o-HfO2 (space group #29), Ti_{Hf}–Al_{Hf} pair
functional: PBE0
E_b (positive if bound) for Al_{Hf}[0] + Ti_{Hf}[0] ⇌ (Al_{Hf}-Ti_{Hf})[0]: 0.22 eV
E_b (positive if bound) for Al_{Hf}[-] + Ti_{Hf}[0] ⇌ (Al_{Hf}-Ti_{Hf})[-]: 0.21 eV
E_b (positive if bound) for Al_{Hf}[-] + Ti_{Hf}[-] ⇌ (Al_{Hf}-Ti_{Hf})[2-]: -0.09 eV
E_b (positive if bound) for Al_{Hf}[-] + Ti_{Hf}[2-] ⇌ (Al_{Hf}-Ti_{Hf})[3-]: -0.19 eV